DFT results

Formula, Space group, Theory, First-neighbor distance r(Na–Cl) [angstrom], First-neighbor distance r(Sr–Cl) [angstrom], First-neighbor distance r(Tl–Cl) [angstrom]
rhombohedral NaTlSr₂Cl₆, #146, r2SCAN+rVV10, 2.82, 2.84, 3.08